{"compound": "Mn2Ru5RhGa4", "space_group": "No. 8", "system": "+1% biaxial strain in the (010) plane", "method": "DFT (PBEsol)", "remark": "not the ground state", "lattice constant a [Å]": 8.483, "lattice constant b [Å]": 5.923, "lattice constant c [Å]": 6.688, "density [g/cm³]": 10.39, "mean distance to the nearest neighbour [Å]": 2.547, "shortest distance from Ru to its first shell of neighbours [Å]": 2.527}
{"compound": "CdHg3MgTe5", "space_group": "No. 160", "system": "at 6 GPa", "method": "hybrid DFT (HSE06)", "lattice constant a [Å]": 4.465, "lattice constant c [Å]": 54.25, "density [g/cm³]": 7.322, "mean distance to the nearest neighbour [Å]": 2.721, "shortest distance from Hg to its first shell of neighbours [Å]": 2.734, "longest distance from Hg to its first shell of neighbours [Å]": 2.744}
{"compound": "TaWCo4", "space_group": "No. 164", "method": "DFT (r2SCAN)", "lattice constant a [Å]": 4.667, "lattice constant c [Å]": 7.645, "density [g/cm³]": 13.83, "mean distance to the nearest neighbour [Å]": 2.447}
{"compound": "Rb3KZn2Pb2", "space_group": "No. 6", "system": "-2.25% biaxial strain in the (001) plane", "method": "DFT (r2SCAN)", "lattice constant a [Å]": 6.751, "lattice constant b [Å]": 6.537, "lattice constant c [Å]": 7.394, "density [g/cm³]": 4.475, "mean distance to the nearest neighbour [Å]": 3.225, "shortest distance from Zn to its first shell of neighbours [Å]": 2.654}
{"compound": "CaMgSi2P4", "space_group": "No. 82", "method": "hybrid DFT (HSE06)", "lattice constant a [Å]": 6.240, "lattice constant c [Å]": 8.691, "density [g/cm³]": 2.399, "mean distance to the nearest neighbour [Å]": 2.349}
{"compound": "CoPt6In", "space_group": "No. 123", "system": "+1% biaxial strain in the (001) plane", "method": "DFT (PBEsol)", "remark": "not the ground state", "lattice constant a [Å]": 3.947, "lattice constant c [Å]": 7.765, "density [g/cm³]": 18.45, "mean distance to the nearest neighbour [Å]": 2.721, "shortest distance from Pt to its first shell of neighbours [Å]": 2.697, "longest distance from Pt to its first shell of neighbours [Å]": 2.841}
{"compound": "CaCu2Al", "space_group": "No. 194", "method": "DFT (r2SCAN)", "lattice constant a [Å]": 4.218, "lattice constant c [Å]": 10.01, "density [g/cm³]": 4.181, "mean distance to the nearest neighbour [Å]": 2.568}
{"compound": "Co3GaGe2", "space_group": "P6/mmm", "method": "DFT (PBEsol)", "lattice constant a [Å]": 4.958, "lattice constant c [Å]": 3.785, "density [g/cm³]": 8.075, "mean distance to the nearest neighbour [Å]": 2.390}
{"compound": "RuCo3Ag", "space_group": "No. 160", "system": "at 8 GPa", "method": "DFT (r2SCAN)", "lattice constant a [Å]": 2.602, "lattice constant c [Å]": 31.78, "density [g/cm³]": 10.31, "mean distance to the nearest neighbour [Å]": 2.486, "shortest distance from Co to its first shell of neighbours [Å]": 2.409, "longest distance from Co to its first shell of neighbours [Å]": 2.716}
{"compound": "WHfS2Te2", "space_group": "No. 164", "method": "r2SCAN+D3(BJ)", "lattice constant a [Å]": 3.315, "lattice constant c [Å]": 28.03, "density [g/cm³]": 8.485, "mean distance to the nearest neighbour [Å]": 2.669, "shortest distance from Hf to its first shell of neighbours [Å]": 2.898, "longest distance from Hf to its first shell of neighbours [Å]": 2.899}
{"compound": "Pb2CdV6O18", "space_group": "No. 160", "method": "PBE+U", "lattice constant a [Å]": 10.03, "lattice constant c [Å]": 11.77}
{"compound": "LaO3", "space_group": "No. 63", "method": "DFT (r2SCAN)", "lattice constant a [Å]": 4.071, "lattice constant b [Å]": 12.54, "lattice constant c [Å]": 4.195, "density [g/cm³]": 5.798, "mean distance to the nearest neighbour [Å]": 1.832}